First-principles data

When In2PAs (R3m) (biaxially strained by +2.4% in the (0001) plane, cell otherwise fixed) is calculated with PBE (remark: doubtful: the gap is so narrow that the bands may be crossed or inverted), the computed E_gap is 0.02 eV.
We ran PET-OMat-S+D3(BJ) (machine-learned potential) on Ga4CdZnSe8 (C2) and found that its K_0 is 40 GPa.
When Bi2PbTe4 (I-4m2) is calculated with PBE, the ΔE_f is -0.17 eV/atom. Measurements on Bi2PbTe4 (R-3m) find a formation enthalpy of -168.5 kJ/mol (298 K).
We ran MACE-MPA-0 (machine-learned potential) on LuY2LaO6 (Cm) (biaxially strained by +0.75% in the (100) plane) and found that its strain energy per atom is 1.311 meV per atom and its average in-plane stress (tensile positive) is 1.900 GPa.